Compound & System & Functional & Remark & Result \\
\hline
gaseous Cu(thd) & name: (2,2,6,6-tetramethyl-3,5-heptanedionato)copper & G0W0@ωB97X-D3(BJ)//ωB97X-D3(BJ) & not checked against measurements & binding energy of occupied level 19 (counted from the highest, with levels of like energy grouped) 15.6 eV; binding energy of occupied level 20 (counted from the highest, with levels of like energy grouped) 16.0 eV; binding energy of occupied level 21 (counted from the highest, with levels of like energy grouped) 16.5 eV; binding energy of occupied level 22 (counted from the highest, with levels of like energy grouped) 16.7 eV; binding energy of occupied level 23 (counted from the highest, with levels of like energy grouped) 17.5 eV; binding energy of occupied level 24 (counted from the highest, with levels of like energy grouped) 19.2 eV \\
gaseous Ru(iPrCp)2 & name: bis(isopropylcyclopentadienyl)ruthenium & G0W0@ωB97X-D3(BJ)//ωB97X-D3(BJ) & not checked against measurements & binding energy of occupied level 19 (counted from the highest, with levels of like energy grouped) 22.2 eV; binding energy of occupied level 20 (counted from the highest, with levels of like energy grouped) 25.0 eV; binding energy of occupied level 21 (counted from the highest, with levels of like energy grouped) 26.7 eV \\
gaseous Cr(PF3)2 & name: bis(trifluorophosphine)chromium & G0W0@ωB97X-D3(BJ)//ωB97X-D3(BJ) & not checked against measurements & binding energy of occupied level 19 (counted from the highest, with levels of like energy grouped) 37.6 eV; binding energy of occupied level 20 (counted from the highest, with levels of like energy grouped) 39.1 eV \\
gaseous Rh(acac)3 & name: tris(acetylacetonato)rhodium & G0W0@ωB97X-D3(BJ)//ωB97X-D3(BJ) & not checked against measurements & binding energy of occupied level 19 (counted from the highest, with levels of like energy grouped) 16.3 eV; binding energy of occupied level 20 (counted from the highest, with levels of like energy grouped) 17.2 eV; binding energy of occupied level 21 (counted from the highest, with levels of like energy grouped) 17.9 eV; binding energy of occupied level 22 (counted from the highest, with levels of like energy grouped) 19.0 eV; binding energy of occupied level 23 (counted from the highest, with levels of like energy grouped) 22.3 eV; binding energy of occupied level 24 (counted from the highest, with levels of like energy grouped) 23.7 eV \\
gaseous Ru(OAc)3 & name: tris(acetato)ruthenium & G0W0@ωB97X-D3(BJ)//ωB97X-D3(BJ) & not checked against measurements & binding energy of occupied level 19 (counted from the highest, with levels of like energy grouped) 18.5 eV; binding energy of occupied level 20 (counted from the highest, with levels of like energy grouped) 24.4 eV; binding energy of occupied level 21 (counted from the highest, with levels of like energy grouped) 30.2 eV; binding energy of occupied level 22 (counted from the highest, with levels of like energy grouped) 33.5 eV \\
gaseous C6F5 & name: pentafluorophenyl radical & G0W0@ωB97X-D3(BJ)//ωB97X-D3(BJ) & not checked against measurements & binding energy of occupied level 19 (counted from the highest, with levels of like energy grouped) 25.3 eV; binding energy of occupied level 20 (counted from the highest, with levels of like energy grouped) 28.5 eV; binding energy of occupied level 21 (counted from the highest, with levels of like energy grouped) 39.2 eV \\